The (3-1-21) face of Ru7TaTi6 (#148) was studied in r2SCAN, where its work function Φ equals 3.71 eV.
Within r2SCAN, the (112) surface of TaPd12Al3 (P4/mmm) is found to have a work function Φ of 4.51 eV.
Within r2SCAN, the (101) face of CoWB (#62) (ISPIN = 1) is found to have a work function Φ of 4.88 eV.
Within r2SCAN, the (102) face of ThCr2Si2-type Ni2BaAs2 (ISPIN = 1) is found to have a work function Φ of 3.78 eV.
The (001) face of Nb3B4 (#71) was studied in r2SCAN, where its work function Φ equals 3.94 eV. In the lab, Nb3B4 (Immm) shows a work function of 3.89 eV (298 K).
Within r2SCAN, the (11-28) surface of ZrTaC2 (P63/mmc) is found to have a work function Φ of 3.58 eV.
Within r2SCAN, the (001) surface of Ac3Cu4Si4 (I4/mmm) is found to have a work function Φ of 2.39 eV.
The (110) face of Cu12Si (#204) was studied in r2SCAN, where its work function Φ equals 4.48 eV.